First-principles data

MS2 predicts that a neutral silicon vacancy (V_Si) (next to 1 C) in Ge₃Si₂C (#8) (vs. pure elements, 36 atoms/cell) (remark: doubtful: it includes the strain energy of another functional's geometry) has an E_form of 2.40 eV.
MACE-MPA-0 (machine-learned potential) predicts that the neutral boron self-interstitial (Bᵢ) in In₂GaB₃N₃P₃ (#157) (vs. pure elements, 36 atoms/cell) has an E_form of 1.29 eV.
PBE predicts that a neutral N interstitial in beta-Si3N4 (P63/m) (28-atom cell, N-rich) has an E_form of 5.15 eV.
MACE-MPA-0 (machine-learned potential) predicts that a neutral titanium vacancy (V_Ti) (next to 4 C and 2 N) in Ti₄C₃N (#221) (vs. pure elements, 32 atoms/cell) has an E_form of 6.71 eV.
PBE gives a neutral nitrogen vacancy (V_N) (site 3 of 3) in TaNb₄N₅ (#187) (vs. pure elements, 40 atoms/cell) an E_form of 4.41 eV.
PBEsol gives a neutral sulfur vacancy (V_S) (site 4 of 5) in Zn₆S₅Se (#156) (vs. pure elements, 36 atoms/cell) an E_form of 3.83 eV.
PBEsol gives a neutral nitrogen vacancy (V_N) (next to 1 P) in TiPN₃ (#38) (vs. pure elements, 30 atoms/cell) (remark: doubtful) an E_form of 1.85 eV.
PET-OMat-S+D3(BJ) (machine-learned potential) gives a neutral hafnium vacancy (V_Hf) in Rb₂Hf₂O₅ (#123) (vs. pure elements, 36 atoms/cell) an E_form of 14.01 eV.
MACE-MPA-0 (machine-learned potential) gives a neutral C interstitial in rhombohedral graphite (C) (R-3m) (32-atom cell, from the pure elements) (remark: doubtful: it includes the strain energy of another functional's geometry) an E_form of 5.61 eV.
SevenNet-0 (machine-learned potential) predicts that a neutral gallium-on-indium antisite defect (Ga_In) in In₂GaAlO₆ (#187) (vs. pure elements, 30 atoms/cell) has an E_form of -0.40 eV.
r2SCAN predicts that a neutral molybdenum vacancy (V_Mo) in α-MoB₂ (#191) (supercell size: 24 atoms, chemical potential limit: B-rich) has an E_form of -0.90 eV.
SevenNet-l3i5 (machine-learned potential) gives a neutral selenium-on-antimony antisite defect (Se_Sb) (next to 4 Se and 2 Te) in Sb₄Se₃Te₃ (#6) (vs. pure elements, 40 atoms/cell) (remark: doubtful: it includes the strain energy of another functional's geometry) an E_form of 0.75 eV.
PBEsol gives a neutral Al vacancy in Na3AlP2 (C2/c) (24-atom cell, from the pure elements) an E_form of 4.35 eV.
LDA gives a neutral tellurium-on-selenium antisite defect (Te_Se) (next to 3 Mo) in TiMoSe₂Te₂ (#156) (vs. pure elements, 24 atoms/cell) (remark: doubtful: it includes the strain energy of another functional's geometry) an E_form of 0.45 eV.
RPBE predicts that a neutral carbon-on-nitrogen antisite defect (C_N) in HfWCN (#156) (vs. pure elements, 36 atoms/cell) (remark: doubtful: it includes the strain energy of another functional's geometry) has an E_form of 1.79 eV.
MACE-MPA-0 (machine-learned potential) predicts that a neutral barium vacancy (V_Ba) in rhombohedral BaTiO₃ (vs. pure elements, 35 atoms/cell) has an E_form of 8.18 eV.
PBEsol gives a neutral sulfur vacancy (V_S) (site 4 of 5) in Hf₂Sn₂S₇Se (#8) (vs. pure elements, 24 atoms/cell) an E_form of 1.47 eV.
PBE+D3(BJ) predicts that a neutral bismuth vacancy (V_Bi) (site 1 of 2) in Bi₂Sb₂SeTe₅ (#8) (vs. pure elements, 30 atoms/cell) has an E_form of 2.47 eV.
PBE predicts that a neutral niobium vacancy (V_Nb) (site 1 of 2) in TiNb₂Mo₂N₅ (#156) (vs. pure elements, 40 atoms/cell) has an E_form of 2.62 eV.
r2SCAN gives a neutral titanium vacancy (V_Ti) in TiNbSi₄ (#38) (vs. pure elements, 30 atoms/cell) an E_form of 2.18 eV.
PBE predicts that the neutral carbon self-interstitial (Cᵢ) in SnSi₇C₈ (#6) (vs. pure elements, 32 atoms/cell) has an E_form of 5.06 eV.
PET-MAD-S 1.6 (machine-learned potential) predicts that a neutral sulfur vacancy (Vac_S) (site 4 of 4) in W₃VS₈ (#25) (vs. pure elements, 24 atoms/cell) (remark: doubtful: it includes the strain energy of another functional's geometry) has an E_form of 3.39 eV.
PET-MAD-S 1.6 (machine-learned potential) gives a neutral magnesium-on-gallium antisite defect (Mg_Ga) (next to 2 Ga, 6 In, 2 Lu and 2 Mg) in MgLuIn₃Ga₃ (#115) (vs. pure elements, 32 atoms/cell) an E_form of -0.33 eV.
r2SCAN gives a neutral aluminum vacancy (V_Al) (site 2 of 2) in In₃Al₂As₅ (#160) (vs. pure elements, 40 atoms/cell) an E_form of 3.91 eV.